Computed values

| formula | case | method | remark | result |
|---|---|---|---|---|
| wurtzite AlN | (V(N) + V(Al)) complex, q = +3, S = 3/2, approximate Cs symmetry | DD-PBE0 on HSE06 geometries | a state with opposed spins is lower; the ground state is unsure | net spin on all the Al atoms 0.04 electrons; net spin on all the N atoms 2.96 electrons |
| sapphire (Al2O3) | (V(O) + Si(Al)) complex, q = 0, S = 1/2, approximately C1 symmetry | r2SCAN on HSE06 geometries | this charge is never the stable one | net spin on all the Al atoms 0.42 electrons; net spin on all the O atoms 0.32 electrons; net spin on all the Si atoms 0.26 electrons |